Sc6InP2Se3 (C2/m) / DFT (r2SCAN) / colour CIELAB (L*) 66 / colour CIELAB (a*) 4 / colour CIELAB (b*) 6 / colour CIELAB (C*) 7
Mg4RhPt3 (I4/mmm) / DFT (r2SCAN) / colour CIELAB (L*) 85 / colour CIELAB (a*) 0.00 / colour CIELAB (b*) 6 / colour CIELAB (C*) 6
La4Au3Sb8 (P-4m2) / r2SCAN+rVV10 / colour CIELAB (L*) 76 / colour CIELAB (a*) -3 / colour CIELAB (b*) 0.00 / colour CIELAB (C*) 3
Pd6AuZn2 (P42/mnm) / DFT (r2SCAN) / colour CIELAB (L*) 81 / colour CIELAB (a*) 1 / colour CIELAB (b*) 3 / colour CIELAB (C*) 3
Sr3Ni3Si7 (Amm2) / DFT (r2SCAN) / colour CIELAB (L*) 72 / colour CIELAB (a*) 4 / colour CIELAB (b*) 0.00 / colour CIELAB (C*) 4
TiTaWIr (F-43m) / DFT (r2SCAN) / colour CIELAB (L*) 84 / colour CIELAB (a*) 2 / colour CIELAB (b*) 4 / colour CIELAB (C*) 4
palladium monosilicide (P4/nmm) / DFT (r2SCAN) / colour CIELAB (L*) 74 / colour CIELAB (a*) 2 / colour CIELAB (b*) -9 / colour CIELAB (C*) 9
Nb2FeCo9 (P4/mmm) / DFT (r2SCAN) / colour CIELAB (L*) 84 / colour CIELAB (a*) 1 / colour CIELAB (b*) 1 / colour CIELAB (C*) 1
Ca2Au3Sn (Fmmm) / DFT (r2SCAN) / colour CIELAB (L*) 76 / colour CIELAB (a*) 9 / colour CIELAB (b*) 3 / colour CIELAB (C*) 10
Ca2Au3Bi (P6/mmm) / DFT (r2SCAN) / colour CIELAB (L*) 68 / colour CIELAB (a*) 8 / colour CIELAB (b*) -2 / colour CIELAB (C*) 8
Ca3In2Ga2 (C2/m) / DFT (r2SCAN) / colour CIELAB (L*) 79 / colour CIELAB (a*) 1 / colour CIELAB (b*) 2 / colour CIELAB (C*) 2
URu2Zn (P4/mmm) / DFT (r2SCAN) / colour CIELAB (L*) 81 / colour CIELAB (a*) 0.00 / colour CIELAB (b*) 6 / colour CIELAB (C*) 6
Ba2Mg6Au3 (P-62m) / DFT (r2SCAN) / colour CIELAB (L*) 88 / colour CIELAB (a*) 1 / colour CIELAB (b*) 1 / colour CIELAB (C*) 2
ScAu6Zn5 (Cmmm) / DFT (r2SCAN) / colour CIELAB (L*) 89 / colour CIELAB (a*) -1 / colour CIELAB (b*) 1 / colour CIELAB (C*) 2
SrCu2GaAl2 (Cmcm) / DFT (r2SCAN) / colour CIELAB (L*) 81 / colour CIELAB (a*) 0.00 / colour CIELAB (b*) 0.00 / colour CIELAB (C*) 0.00
Mg3HfPt2 (Pmc21) / DFT (r2SCAN) / colour CIELAB (L*) 82 / colour CIELAB (a*) 0.00 / colour CIELAB (b*) 4 / colour CIELAB (C*) 4
W2Ni6Ru (C2/m) / DFT (r2SCAN) / colour CIELAB (L*) 84 / colour CIELAB (a*) -1 / colour CIELAB (b*) 1 / colour CIELAB (C*) 1
Ag2Au7Ga2 (Immm) / DFT (r2SCAN) / colour CIELAB (L*) 89 / colour CIELAB (a*) 0.00 / colour CIELAB (b*) 10 / colour CIELAB (C*) 10
SrPd2P2 (I4/mmm) / DFT (r2SCAN) / colour CIELAB (L*) 70 / colour CIELAB (a*) 3 / colour CIELAB (b*) 2 / colour CIELAB (C*) 4
TiNiAuZn (F-43m) / DFT (r2SCAN) / colour CIELAB (L*) 75 / colour CIELAB (a*) 5 / colour CIELAB (b*) -4 / colour CIELAB (C*) 6
Ca8RhIn2 (C2/m) / DFT (r2SCAN) / colour CIELAB (L*) 79 / colour CIELAB (a*) 0.00 / colour CIELAB (b*) 4 / colour CIELAB (C*) 4
B2 PuRu / DFT (r2SCAN) / colour CIELAB (L*) 79 / colour CIELAB (a*) 3 / colour CIELAB (b*) 0.00 / colour CIELAB (C*) 3
CaAgZnSn2 (I-4m2) / DFT (r2SCAN) / colour CIELAB (L*) 76 / colour CIELAB (a*) -1 / colour CIELAB (b*) -6 / colour CIELAB (C*) 7
ScMg3Au2 (Pmc21) / DFT (r2SCAN) / colour CIELAB (L*) 85 / colour CIELAB (a*) -1 / colour CIELAB (b*) 4 / colour CIELAB (C*) 4
Ca3Ag2Zn (P4/mmm) / DFT (r2SCAN) / colour CIELAB (L*) 81 / colour CIELAB (a*) 4 / colour CIELAB (b*) 14 / colour CIELAB (C*) 15
Sc8CO3S3 (R-3m) / DFT (r2SCAN) / colour CIELAB (L*) 73 / colour CIELAB (a*) 2 / colour CIELAB (b*) 19 / colour CIELAB (C*) 19
Ta4BSe5 (C2/m) / DFT (r2SCAN) / colour CIELAB (L*) 74 / colour CIELAB (a*) -3 / colour CIELAB (b*) 8 / colour CIELAB (C*) 9
CrSnO4 (I-4m2) / r2SCAN+U / colour CIELAB (L*) 44 / colour CIELAB (a*) -12 / colour CIELAB (b*) -6 / colour CIELAB (C*) 13
YZn2In (Pmma) / DFT (r2SCAN) / colour CIELAB (L*) 82 / colour CIELAB (a*) -1 / colour CIELAB (b*) 1 / colour CIELAB (C*) 1
Zr3Mn (P4/mmm) / DFT (r2SCAN) / colour CIELAB (L*) 79 / colour CIELAB (a*) 4 / colour CIELAB (b*) 1 / colour CIELAB (C*) 4
Y2Fe3Ir (P63/mmc) / DFT (r2SCAN) / colour CIELAB (L*) 77 / colour CIELAB (a*) 4 / colour CIELAB (b*) 0.00 / colour CIELAB (C*) 4
WPd2Pt3 (Cmmm) / DFT (r2SCAN) / colour CIELAB (L*) 85 / colour CIELAB (a*) -2 / colour CIELAB (b*) 0.00 / colour CIELAB (C*) 2